DFT results

Sn-substituted perovskite CaTiO3 (5 Sn on Ti sites per 8 formula units), one quasi-random cell, stress-free, space group P1, pseudocubic axes a ≤ b ≤ c by DFT (LDA) (remark: the same calculation in r2SCAN+rVV10 missed its lab check; the cell is polar, so this may be a frozen ferroelectric's response) → soft-mode share of the ionic permittivity along c 0.11